| Compound | System | Theory | Remark | Shortest bond length Si-Si [Å] | Longest bond length Si-Si [Å] | Bond length Si-O (to the adsorbate) [Å] |
|---|---|---|---|---|---|---|
| bare Si(100) p(2×2) surface with tilted dimers | surface Si atom (bonded to 3 Si, and to O of the adsorbate; 0.4 Å below the adsorbate-free surface's top heavy atom) beside intact adsorbed SiMe3(OMe), surface coverage 0.85 nm⁻² | r2SCAN+rVV10 | at best metastable, as a reacted form is lower | 2.37 | 2.41 | 1.86 |